| compound | functional | minimum distance across the interface d_min [Å] | interface dipole [eV] |
|---|---|---|---|
| MgCu2-type HfMo2 (100)/orthorhombic AlInN2 (010) [wurtzite (10-10)] | r2SCAN+rVV10 | 1.94 | -0.32 |